Simulation summary

Compound; Symmetry; Method; Remark; Calculated energy by which the lowest direct gap exceeds the band gap with the DD-RSH-CAM functional [eV]
Al3CdLiAs4; P-43m; DD-RSH-CAM with spin-orbit coupling; -; 0.00
chalcopyrite lithium gallium telluride; I-42d; DD-RSH-CAM with spin-orbit coupling; -; 0.11
Sr3WO6; R-3; DD-RSH-CAM with spin-orbit coupling; -; 0.00
LiBa4Lu3H6O6; Im-3m; DD-RSH-CAM with spin-orbit coupling; -; 0.40
sodium bismuth titanate; I4mm; DD-RSH-CAM with spin-orbit coupling; -; 0.41
magnesium sesquicarbide; C2/m; DD-RSH-CAM; -; 0.77
AgSr2Li2AsTe2; P63/mmc; DD-RSH-CAM with spin-orbit coupling; -; 0.00
NaMgAl13Te20; P1; DD-RSH-CAM with spin-orbit coupling; -; 0.03
RbHgI3; P4/mmm; DD-RSH-CAM with spin-orbit coupling; -; 0.51
Al2CuPN4; Pmn21; DD-RSH-CAM with spin-orbit coupling; -; 0.25
Ag2BaSiSe4; I-42m; DD-RSH-CAM with spin-orbit coupling; -; 0.50
PtNa2Se2; Cmc21; DD-RSH-CAM with spin-orbit coupling; -; 0.54
ordered Ba0.5Ca0.5H2; P-1; DD-RSH-CAM with spin-orbit coupling; -; 0.59
SnZnF4; C2/c; DD-RSH-CAM with spin-orbit coupling; -; 0.00
B3 beryllium telluride; -; DD-RSH-CAM with spin-orbit coupling; -; 1.77
Ba2HoInTe5; Cmc21; DD-RSH-CAM; 4f levels left out; 0.00